Relaxed structures from a DFT study of interstitial Fe at the 30° Shockley partial in Ge (Fd-3m)

They can include metastable forms and reference structures, such as a clean host or a free molecule. Learned potentials proposed many of the starting structures, and made any amorphous part.

The defect in the dipole's cell (FeGe576, charge +1, net moment 2.7 μB), relaxed in r2SCAN:
577
Lattice="21.4749 -19.7064 0.976 20.3655 19.7064 -0.8394 0 0 16.0607" pbc="T T T"
Ge 12.515 9.425 -0.334
Ge 28.77 10.252 -0.284
Ge 17.223 6.146 -0.161
Ge 26.492 6.963 -0.192
Ge 26.47 9.413 -0.2
Ge 14.856 10.232 -0.209
Ge 14.887 12.702 -0.179
Ge 21.939 2.862 -0.054
Ge 17.277 3.687 -0.094
Ge 24.242 3.686 -0.083
Ge 24.186 6.141 -0.138
Ge 19.544 6.959 -0.134
Ge 19.525 9.418 -0.147
Ge 21.844 10.235 -0.146
Ge 21.853 12.694 -0.113
Ge 17.226 13.516 -0.117
Ge 24.168 13.514 -0.144
Ge 24.206 15.972 -0.074
Ge 17.312 15.978 -0.018
Ge 19.642 16.81 -0.007
Ge 19.743 -0.415 0.086
Ge 15.197 0.406 0.073
Ge 22.043 0.405 0.062
Ge 12.932 -0.428 0.153
Ge 12.966 -2.899 0.287
Ge 26.865 -2.867 0.277
Ge 29.326 -6.954 0.43
Ge 10.745 -6.301 0.459
Ge 10.738 -3.894 0.458
Ge 31.678 -3.641 0.499
Ge 8.409 -7.022 0.582
Ge 31.669 -6.123 0.556
Ge 6.142 -2.893 0.701
Ge 34.049 -2.839 0.89
Ge 6.206 -0.407 0.876
Ge 3.95 0.43 0.977
Ge 41.306 -0.423 1.117
Ge 39.024 0.422 1.181
Ge 4.234 2.888 1.206
Ge 6.602 3.689 1.283
Ge 34.264 -0.386 1.354
Ge 6.648 6.156 1.371
Ge 34.562 3.781 1.506
Ge 34.583 6.217 1.545
Ge 8.996 6.939 1.583
Ge 32.261 2.995 1.715
Ge 13.711 6.138 1.749
Ge 29.957 7.006 1.665
Ge 29.942 9.447 1.69
Ge 11.349 10.256 1.652
Ge 9.6 -0.652 1.793
Ge 11.433 2.812 1.754
Ge 13.753 3.672 1.833
Ge 27.666 6.15 1.8
Ge 16.04 6.957 1.831
Ge 16.03 9.421 1.813
Ge 25.312 10.228 1.817
Ge 25.313 12.679 1.844
Ge 18.455 2.864 1.938
Ge 25.413 2.866 1.925
Ge 20.767 3.681 1.941
Ge 27.709 3.693 1.853
Ge 20.71 6.139 1.883
Ge 23.023 6.956 1.87
Ge 23 9.411 1.858
Ge 18.359 10.235 1.858
Ge 18.378 12.697 1.894
Ge 20.704 13.517 1.906
Ge 30.098 -0.407 2.031
Ge 25.542 0.409 2.023
Ge 20.766 15.976 1.991
Ge 23.084 16.808 1.962
Ge 16.283 -0.419 2.134
Ge 23.243 -0.417 2.062
Ge 11.748 0.385 2.134
Ge 18.583 0.409 2.091
Ge 18.772 -16.811 2.2
Ge 21.093 -15.983 2.176
Ge 21.057 -3.69 2.212
Ge 16.415 -2.875 2.225
Ge 23.367 -2.872 2.217
Ge 21.142 -13.524 2.252
Ge 16.527 -12.684 2.309
Ge 23.467 -12.707 2.267
Ge 16.524 -10.234 2.335
Ge 23.481 -10.245 2.299
Ge 18.836 -9.418 2.295
Ge 25.809 -9.432 2.346
Ge 18.81 -6.963 2.282
Ge 25.796 -6.968 2.325
Ge 14.17 -6.165 2.347
Ge 21.122 -6.146 2.27
Ge 14.123 -3.71 2.291
Ge 28.083 -3.683 2.317
Ge 28.125 -6.149 2.408
Ge 9.581 -3.008 2.433
Ge 30.41 -2.833 2.411
Ge 32.243 0.641 2.363
Ge 30.492 -10.282 2.515
Ge 11.894 -9.461 2.456
Ge 11.879 -7.021 2.479
Ge 32.851 -6.969 2.592
Ge 7.254 -6.216 2.609
Ge 7.276 -3.777 2.654
Ge 35.195 -6.168 2.791
Ge 7.58 0.377 2.801
Ge 35.243 -3.699 2.883
Ge 37.614 -2.896 2.958
Ge 2.84 -0.425 2.979
Ge 0.558 0.419 3.042
Ge 37.9 -0.436 3.176
Ge 35.641 0.399 3.275
Ge 7.801 2.825 3.272
Ge 35.701 2.886 3.452
Ge 10.176 6.08 3.627
Ge 33.427 7.017 3.57
Ge 10.172 3.584 3.688
Ge 31.097 3.885 3.684
Ge 31.091 6.292 3.687
Ge 12.511 6.933 3.731
Ge 12.517 9.416 3.688
Ge 28.786 10.238 3.728
Ge 26.504 6.966 3.816
Ge 26.477 9.419 3.811
Ge 14.852 10.238 3.807
Ge 14.876 12.711 3.839
Ge 14.947 2.855 3.885
Ge 28.868 2.888 3.86
Ge 17.27 3.679 3.925
Ge 24.248 3.685 3.929
Ge 17.216 6.14 3.856
Ge 24.196 6.142 3.874
Ge 19.539 6.956 3.882
Ge 19.524 9.416 3.868
Ge 21.844 10.234 3.869
Ge 21.861 12.694 3.9
Ge 17.215 13.517 3.903
Ge 24.179 13.515 3.869
Ge 24.232 15.974 3.939
Ge 28.905 0.417 4.002
Ge 21.945 2.864 3.959
Ge 17.269 15.979 3.994
Ge 19.608 16.808 4.006
Ge 19.787 -0.412 4.089
Ge 26.638 -0.414 4.078
Ge 15.072 0.402 4.122
Ge 22.085 0.409 4.065
Ge 22.225 -16.814 4.177
Ge 17.637 -15.978 4.228
Ge 24.563 -15.985 4.198
Ge 17.584 -3.694 4.233
Ge 24.553 -3.696 4.243
Ge 19.883 -2.869 4.204
Ge 12.764 -0.454 4.232
Ge 17.673 -13.52 4.297
Ge 24.622 -13.524 4.278
Ge 19.988 -12.701 4.268
Ge 26.96 -12.714 4.344
Ge 19.993 -10.241 4.299
Ge 22.313 -9.426 4.302
Ge 15.342 -6.97 4.343
Ge 22.289 -6.967 4.287
Ge 24.611 -6.154 4.315
Ge 17.647 -6.149 4.29
Ge 12.969 -2.902 4.309
Ge 26.869 -2.864 4.28
Ge 13.065 -10.259 4.434
Ge 26.985 -10.244 4.369
Ge 15.365 -9.42 4.352
Ge 29.333 -6.949 4.442
Ge 29.325 -9.433 4.492
Ge 10.698 -6.172 4.483
Ge 31.674 -6.1 4.548
Ge 10.681 -3.709 4.491
Ge 31.687 -3.606 4.483
Ge 8.405 -7.02 4.597
Ge 6.189 -2.924 4.709
Ge 6.406 -0.457 4.824
Ge 34.077 -2.859 4.889
Ge 4.105 0.409 4.942
Ge 32.312 0.636 4.932
Ge 41.238 -0.425 5.171
Ge 38.954 0.416 5.243
Ge 4.259 2.878 5.209
Ge 34.453 -0.424 5.256
Ge 6.618 3.681 5.278
Ge 6.658 6.151 5.375
Ge 34.587 3.778 5.477
Ge 34.593 6.216 5.549
Ge 32.291 2.993 5.591
Ge 9.002 6.939 5.593
Ge 29.948 7.025 5.73
Ge 29.94 9.46 5.733
Ge 11.345 10.268 5.662
Ge 11.402 2.794 5.785
Ge 13.701 6.122 5.771
Ge 27.658 6.16 5.822
Ge 16.032 6.95 5.847
Ge 16.026 9.416 5.825
Ge 25.311 10.225 5.831
Ge 30.263 -0.365 5.93
Ge 25.408 2.871 5.945
Ge 13.736 3.651 5.855
Ge 27.7 3.706 5.862
Ge 20.713 6.139 5.895
Ge 23.026 6.955 5.881
Ge 23 9.41 5.872
Ge 18.357 10.231 5.872
Ge 18.381 12.694 5.904
Ge 25.308 12.674 5.865
Ge 20.707 13.516 5.916
Ge 18.46 2.865 5.951
Ge 20.771 3.683 5.955
Ge 20.764 15.976 5.991
Ge 23.089 16.809 5.964
Ge 16.321 -0.419 6.1
Ge 23.218 -0.416 6.106
Ge 18.611 0.41 6.075
Ge 25.508 0.415 6.078
Ge 18.758 -16.815 6.22
Ge 21.082 -15.982 6.197
Ge 21.05 -3.69 6.222
Ge 16.421 -2.875 6.233
Ge 23.356 -2.872 6.221
Ge 21.135 -13.523 6.27
Ge 16.532 -12.681 6.317
Ge 23.461 -12.701 6.285
Ge 16.526 -10.231 6.349
Ge 23.481 -10.239 6.314
Ge 18.837 -9.417 6.312
Ge 18.808 -6.963 6.301
Ge 25.802 -6.959 6.338
Ge 21.119 -6.147 6.287
Ge 14.13 -3.711 6.314
Ge 28.093 -3.662 6.323
Ge 11.574 0.358 6.257
Ge 11.894 -9.459 6.444
Ge 25.811 -9.425 6.363
Ge 11.884 -7.023 6.443
Ge 14.176 -6.166 6.356
Ge 28.134 -6.133 6.415
Ge 30.428 -2.802 6.396
Ge 30.493 -10.281 6.528
Ge 32.837 -6.951 6.6
Ge 7.247 -6.223 6.631
Ge 9.55 -2.998 6.583
Ge 7.256 -3.786 6.705
Ge 35.182 -6.162 6.815
Ge 35.22 -3.692 6.921
Ge 2.907 -0.423 6.934
Ge 7.394 0.416 6.926
Ge 37.584 -2.888 6.985
Ge 0.622 0.418 7.008
Ge 37.763 -0.418 7.234
Ge 9.53 -0.646 7.258
Ge 35.469 0.449 7.342
Ge 7.765 2.848 7.307
Ge 35.66 2.917 7.472
Ge 10.166 6.086 7.646
Ge 33.432 7.016 7.578
Ge 10.154 3.592 7.71
Ge 31.148 3.72 7.666
Ge 31.135 6.178 7.687
Ge 12.505 6.937 7.745
Ge 12.514 9.421 7.697
Ge 28.77 10.255 7.747
Ge 26.491 6.967 7.834
Ge 26.47 9.416 7.828
Ge 14.853 10.235 7.82
Ge 14.881 12.706 7.847
Ge 14.963 2.854 7.898
Ge 28.864 2.899 7.865
Ge 17.277 3.687 7.938
Ge 24.241 3.688 7.946
Ge 17.223 6.146 7.87
Ge 24.186 6.142 7.891
Ge 19.545 6.959 7.897
Ge 19.525 9.418 7.884
Ge 21.845 10.234 7.885
Ge 21.853 12.694 7.917
Ge 17.22 13.517 7.911
Ge 24.168 13.514 7.886
Ge 29.065 0.451 7.951
Ge 21.939 2.862 7.976
Ge 17.281 15.979 7.998
Ge 24.207 15.972 7.956
Ge 19.622 16.809 8.013
Ge 19.743 -0.415 8.117
Ge 26.755 -0.405 8.055
Ge 15.197 0.405 8.105
Ge 22.042 0.406 8.093
Ge 22.239 -16.816 8.182
Ge 17.618 -15.981 8.247
Ge 24.575 -15.988 8.2
Ge 24.536 -3.689 8.243
Ge 19.884 -2.87 8.222
Ge 12.933 -0.428 8.185
Ge 17.663 -13.521 8.313
Ge 24.627 -13.526 8.286
Ge 19.981 -12.703 8.285
Ge 19.993 -10.243 8.315
Ge 22.312 -9.425 8.318
Ge 22.293 -6.965 8.301
Ge 17.638 -6.147 8.307
Ge 24.614 -6.149 8.326
Ge 17.582 -3.691 8.251
Ge 12.968 -2.899 8.319
Ge 26.846 -2.86 8.267
Ge 26.967 -12.722 8.353
Ge 13.05 -10.243 8.447
Ge 26.986 -10.249 8.381
Ge 15.361 -9.425 8.367
Ge 15.332 -6.974 8.361
Ge 29.323 -9.433 8.505
Ge 29.324 -6.949 8.456
Ge 10.746 -6.3 8.491
Ge 10.739 -3.894 8.491
Ge 31.646 -3.594 8.492
Ge 8.409 -7.02 8.613
Ge 31.659 -6.091 8.562
Ge 6.143 -2.894 8.732
Ge 34.021 -2.84 8.922
Ge 6.206 -0.408 8.908
Ge 3.949 0.43 9.008
Ge 41.307 -0.426 9.141
Ge 39.025 0.417 9.201
Ge 4.234 2.888 9.236
Ge 34.289 -0.394 9.347
Ge 6.603 3.689 9.313
Ge 6.648 6.156 9.401
Ge 34.567 3.775 9.521
Ge 34.587 6.214 9.567
Ge 8.996 6.941 9.613
Ge 32.256 3.024 9.712
Ge 29.957 7.014 9.698
Ge 29.942 9.453 9.724
Ge 11.345 10.267 9.674
Ge 9.6 -0.652 9.825
Ge 11.434 2.812 9.785
Ge 13.711 6.138 9.78
Ge 27.663 6.164 9.829
Ge 16.029 9.424 9.841
Ge 25.313 10.228 9.848
Ge 13.754 3.671 9.864
Ge 27.705 3.712 9.878
Ge 20.711 6.139 9.914
Ge 16.04 6.959 9.861
Ge 23.024 6.956 9.901
Ge 23.001 9.411 9.889
Ge 18.358 10.238 9.888
Ge 18.375 12.701 9.922
Ge 25.313 12.678 9.875
Ge 20.702 13.519 9.934
Ge 30.092 -0.383 10.045
Ge 25.551 0.415 10.047
Ge 18.456 2.864 9.969
Ge 25.415 2.871 9.952
Ge 20.769 3.681 9.973
Ge 20.756 15.979 10.012
Ge 23.078 16.808 9.988
Ge 23.251 -0.414 10.09
Ge 18.584 0.409 10.123
Ge 18.77 -16.816 10.224
Ge 21.09 -15.985 10.203
Ge 21.062 -3.688 10.24
Ge 23.373 -2.869 10.241
Ge 16.285 -0.418 10.165
Ge 11.748 0.385 10.165
Ge 21.14 -13.526 10.281
Ge 16.529 -12.683 10.337
Ge 23.465 -12.708 10.296
Ge 23.478 -10.247 10.328
Ge 18.837 -9.417 10.325
Ge 18.812 -6.962 10.311
Ge 21.124 -6.145 10.3
Ge 14.126 -3.709 10.323
Ge 28.014 -3.685 10.308
Ge 16.419 -2.875 10.257
Ge 32.266 0.657 10.277
Ge 16.526 -10.232 10.364
Ge 25.806 -9.434 10.375
Ge 25.79 -6.971 10.353
Ge 14.171 -6.164 10.378
Ge 28.115 -6.148 10.43
Ge 30.306 -2.826 10.373
Ge 30.49 -10.279 10.543
Ge 11.896 -9.459 10.486
Ge 11.88 -7.02 10.51
Ge 9.581 -3.008 10.464
Ge 32.844 -6.952 10.602
Ge 7.254 -6.217 10.641
Ge 7.276 -3.777 10.685
Ge 35.192 -6.166 10.822
Ge 7.579 0.378 10.832
Ge 35.228 -3.697 10.914
Ge 37.604 -2.895 10.989
Ge 2.835 -0.425 11.009
Ge 0.55 0.418 11.072
Ge 37.908 -0.437 11.197
Ge 35.65 0.404 11.279
Ge 7.801 2.826 11.303
Ge 35.703 2.889 11.476
Ge 33.433 7.013 11.596
Ge 10.172 3.586 11.718
Ge 31.099 3.884 11.703
Ge 10.175 6.083 11.656
Ge 31.096 6.292 11.715
Ge 12.515 9.425 11.712
Ge 12.51 6.939 11.759
Ge 26.477 9.42 11.844
Ge 14.852 10.24 11.837
Ge 28.787 10.237 11.762
Ge 14.948 2.855 11.916
Ge 28.862 2.912 11.884
Ge 17.216 6.14 11.886
Ge 24.197 6.141 11.905
Ge 19.539 6.956 11.912
Ge 26.504 6.968 11.85
Ge 19.524 9.417 11.897
Ge 21.844 10.236 11.899
Ge 14.877 12.713 11.869
Ge 21.859 12.696 11.929
Ge 17.216 13.521 11.934
Ge 24.178 13.515 11.899
Ge 28.923 0.452 12.029
Ge 21.948 2.864 11.989
Ge 17.27 3.679 11.955
Ge 24.251 3.685 11.96
Ge 17.272 15.984 12.024
Ge 24.227 15.975 11.966
Ge 19.609 16.81 12.034
Ge 19.792 -0.412 12.119
Ge 26.654 -0.397 12.105
Ge 22.091 0.408 12.095
Ge 22.222 -16.816 12.205
Ge 24.56 -15.987 12.227
Ge 19.892 -2.869 12.236
Ge 15.072 0.402 12.153
Ge 17.638 -15.976 12.253
Ge 17.674 -13.519 12.325
Ge 24.619 -13.525 12.308
Ge 19.989 -12.7 12.298
Ge 19.994 -10.24 12.329
Ge 22.313 -9.425 12.333
Ge 22.291 -6.965 12.318
Ge 24.613 -6.152 12.346
Ge 17.649 -6.148 12.32
Ge 17.59 -3.694 12.264
Ge 24.55 -3.691 12.277
Ge 12.969 -2.902 12.34
Ge 26.862 -2.85 12.299
Ge 12.765 -0.454 12.263
Ge 26.958 -12.715 12.374
Ge 26.981 -10.246 12.398
Ge 15.367 -9.421 12.382
Ge 15.344 -6.97 12.373
Ge 31.504 -3.652 12.426
Ge 13.068 -10.261 12.462
Ge 29.319 -9.433 12.52
Ge 29.324 -6.95 12.469
Ge 10.699 -6.172 12.514
Ge 10.681 -3.709 12.522
Ge 8.405 -7.021 12.63
Ge 31.67 -6.115 12.575
Ge 6.186 -2.924 12.737
Ge 32.413 0.695 12.799
Ge 6.403 -0.457 12.853
Ge 34.168 -2.859 12.973
Ge 4.102 0.41 12.972
Ge 41.228 -0.423 13.204
Ge 4.257 2.879 13.239
Ge 34.56 -0.39 13.318
Ge 38.94 0.418 13.279
Ge 6.617 3.682 13.308
Fe 32.212 -1.597 13.392
Ge 6.658 6.152 13.405
Ge 34.591 3.773 13.509
Ge 32.287 2.995 13.619
Ge 34.594 6.212 13.579
Ge 9.003 6.943 13.622
Ge 11.347 10.276 13.688
Ge 11.402 2.795 13.815
Ge 13.7 6.125 13.799
Ge 29.954 7.012 13.764
Ge 29.943 9.451 13.765
Ge 13.736 3.653 13.884
Ge 27.703 3.705 13.899
Ge 20.713 6.139 13.925
Ge 27.659 6.159 13.857
Ge 16.032 6.95 13.876
Ge 23.026 6.955 13.912
Ge 16.027 9.417 13.854
Ge 23 9.41 13.902
Ge 18.357 10.232 13.902
Ge 25.311 10.225 13.863
Ge 18.381 12.694 13.934
Ge 25.307 12.675 13.896
Ge 20.707 13.517 13.946
Ge 30.228 -0.369 13.972
Ge 18.461 2.865 13.981
Ge 25.41 2.869 13.978
Ge 20.772 3.682 13.985
Ge 20.765 15.978 14.021
Ge 23.089 16.81 13.993
Ge 16.322 -0.42 14.13
Ge 23.224 -0.417 14.137
Ge 18.612 0.41 14.104
Ge 25.516 0.412 14.11
Ge 18.754 -16.813 14.25
Ge 21.079 -15.984 14.227
Ge 21.134 -13.524 14.3
Ge 16.534 -12.683 14.347
Ge 23.46 -12.704 14.315
Ge 23.478 -10.242 14.345
Ge 18.837 -9.418 14.342
Ge 18.809 -6.963 14.331
Ge 21.121 -6.147 14.319
Ge 14.131 -3.713 14.344
Ge 21.058 -3.69 14.258
Ge 16.423 -2.876 14.263
Ge 23.368 -2.872 14.264
Ge 11.573 0.359 14.287
Ge 16.526 -10.232 14.379
Ge 25.808 -9.431 14.394
Ge 25.798 -6.966 14.37
Ge 14.177 -6.167 14.386
Ge 28.13 -6.143 14.449
Ge 28.048 -3.672 14.357
Ge 11.896 -9.464 14.474
Ge 11.884 -7.026 14.473
Ge 30.382 -2.897 14.505
Ge 30.494 -10.276 14.557
Ge 32.848 -6.939 14.639
Ge 9.547 -2.998 14.612
Ge 7.246 -6.222 14.662
Ge 7.253 -3.785 14.734
Ge 35.199 -6.156 14.852
Ge 35.296 -3.687 14.984
Ge 37.632 -2.88 15.038
Ge 2.903 -0.422 14.965
Ge 0.616 0.419 15.041
Ge 7.393 0.416 14.956
Ge 9.529 -0.646 15.286
Ge 37.755 -0.407 15.284
Ge 7.765 2.849 15.337
Ge 35.463 0.492 15.426
Ge 35.668 2.948 15.521
Ge 33.432 7.008 15.61
Ge 10.153 3.593 15.739
Ge 31.147 3.682 15.721
Ge 10.166 6.088 15.675
Ge 31.139 6.153 15.72
Ge 12.505 6.94 15.774
Ge 14.962 2.855 15.927
Ge 28.861 2.869 15.898
Ge 29.06 0.411 16.003
Ge 26.746 -0.416 16.098
Ge 22.237 -16.815 16.213
Ge 24.574 -15.988 16.231
Ge 17.627 -15.97 16.281
Ge 17.668 -13.514 16.346
Ge 24.627 -13.527 16.316
Ge 19.985 -12.699 16.317
Ge 19.995 -10.24 16.346
Ge 22.314 -9.424 16.35
Ge 22.294 -6.965 16.333
Ge 17.637 -6.149 16.337
Ge 17.581 -3.692 16.281
Ge 24.548 -3.691 16.294
Ge 19.883 -2.871 16.253
Ge 26.966 -12.723 16.383
Ge 26.986 -10.252 16.412
Ge 15.359 -9.43 16.398
Ge 15.331 -6.977 16.391
Ge 24.616 -6.151 16.36
Ge 13.048 -10.249 16.478
Ge 29.323 -9.437 16.536
